According to r2SCAN, TiRuP (P-62m) has an rms atomic displacement of titanium per Cartesian direction at 298 K of 0.073 Å, an rms atomic displacement of ruthenium per Cartesian direction at 298 K of 0.072 Å and an rms atomic displacement of phosphorus per Cartesian direction at 298 K of 0.069 Å.

At the r2SCAN+U level, tetragonal spinel trimanganese tetraoxide shows an rms atomic displacement of manganese per Cartesian direction at 298 K of 0.074 Å and an rms atomic displacement of oxygen per Cartesian direction at 298 K of 0.080 Å.

According to r2SCAN, KCd(CO3)F (P-6c2) has an rms atomic displacement of potassium per Cartesian direction at 298 K of 0.141 Å, an rms atomic displacement of cadmium per Cartesian direction at 298 K of 0.109 Å, an rms atomic displacement of carbon per Cartesian direction at 298 K of 0.108 Å, an rms atomic displacement of oxygen per Cartesian direction at 298 K of 0.137 Å and an rms atomic displacement of fluorine per Cartesian direction at 298 K of 0.203 Å.

At the r2SCAN+rVV10 level, FrAuSiS3 (C2/m) shows an rms atomic displacement of francium per Cartesian direction at 298 K of 0.182 Å, an rms atomic displacement of gold per Cartesian direction at 298 K of 0.151 Å, an rms atomic displacement of silicon per Cartesian direction at 298 K of 0.138 Å and an rms atomic displacement of sulfur per Cartesian direction at 298 K of 0.151 Å.

At the r2SCAN level, ordered Hg0.5Zn0.5S (I-42d) shows an rms atomic displacement of mercury per Cartesian direction at 298 K of 0.155 Å, an rms atomic displacement of zinc per Cartesian direction at 298 K of 0.115 Å and an rms atomic displacement of sulfur per Cartesian direction at 298 K of 0.108 Å.

At the r2SCAN level, Nb5Ga3 (I4/mcm) shows an rms atomic displacement of niobium per Cartesian direction at 298 K of 0.065 Å and an rms atomic displacement of gallium per Cartesian direction at 298 K of 0.071 Å.

At the r2SCAN+rVV10 level, Ga2TeS2 (I41md) shows an rms atomic displacement of gallium per Cartesian direction at 298 K of 0.108 Å, an rms atomic displacement of tellurium per Cartesian direction at 298 K of 0.131 Å and an rms atomic displacement of sulfur per Cartesian direction at 298 K of 0.105 Å.

At the r2SCAN level, strontium aluminosilicate (P-3c1) shows an rms atomic displacement of strontium per Cartesian direction at 298 K of 0.094 Å, an rms atomic displacement of aluminum per Cartesian direction at 298 K of 0.073 Å, an rms atomic displacement of silicon per Cartesian direction at 298 K of 0.071 Å and an rms atomic displacement of oxygen per Cartesian direction at 298 K of 0.093 Å.

According to r2SCAN, CsNaTiO3 (Cmcm) has an rms atomic displacement of cesium per Cartesian direction at 298 K of 0.114 Å, an rms atomic displacement of sodium per Cartesian direction at 298 K of 0.112 Å, an rms atomic displacement of titanium per Cartesian direction at 298 K of 0.080 Å and an rms atomic displacement of oxygen per Cartesian direction at 298 K of 0.103 Å.

At the r2SCAN level, ScSnTaO6 (P42nm) shows an rms atomic displacement of scandium per Cartesian direction at 298 K of 0.067 Å, an rms atomic displacement of tin per Cartesian direction at 298 K of 0.057 Å, an rms atomic displacement of tantalum per Cartesian direction at 298 K of 0.057 Å and an rms atomic displacement of oxygen per Cartesian direction at 298 K of 0.074 Å.

At the r2SCAN+U level, cubic Cr3B7O13Br boracite shows an rms atomic displacement of chromium per Cartesian direction at 298 K of 0.078 Å, an rms atomic displacement of boron per Cartesian direction at 298 K of 0.063 Å, an rms atomic displacement of oxygen per Cartesian direction at 298 K of 0.062 Å and an rms atomic displacement of bromine per Cartesian direction at 298 K of 0.103 Å.

At the r2SCAN+rVV10 level, Pd2CrO6 (P-1) shows an rms atomic displacement of palladium per Cartesian direction at 298 K of 0.069 Å, an rms atomic displacement of chromium per Cartesian direction at 298 K of 0.096 Å and an rms atomic displacement of oxygen per Cartesian direction at 298 K of 0.085 Å.